Calculated properties

Within r2SCAN+rVV10, monoclinic AuAg2AsTe4 (space group No. 10) is found to have a reflectance (450 nm) of 69 %, a reflectance (550 nm) of 69 %, a reflectance (633 nm) of 68 % and a reflectance (650 nm) of 67 %.
Within r2SCAN+rVV10, triclinic C4H13GaN2 (space group No. 2) is found to have an energy of formation of -0.1 eV/atom.